DFT results

Crystal  Space group  Theory  Result
BaSr2SnN  P4/mmm  r2SCAN+rVV10  magnetisation 0.033 T; spin polarisation at Fermi level -18 %
Sr2Ca8Mg  C2/m  DFT-r2SCAN  magnetisation 0.029 T; spin polarisation at Fermi level -4 %
Rb3PuV2O8  P-3m1  DFT-r2SCAN  magnetisation 0.23 T
Sr5Si3H  I4/mcm  DFT-r2SCAN  magnetisation 0.044 T; spin polarisation at Fermi level -72 %